zinc-blende ZnS in F-43m, Ta on Zn's site
functional: DFT (r2SCAN)
Q_Bader(Ta), q = +3: 2.16 e
Q_Bader(Ta), q = +2: 1.95 e
Q_Bader(Ta), q = +1: 1.69 e
Q_Bader(Ta), q = 0: 1.40 e

diamond-cubic Ge in Fd-3m, Ta on Ge's site
functional: DFT (r2SCAN)
Q_Bader(Ta), q = 0: 1.09 e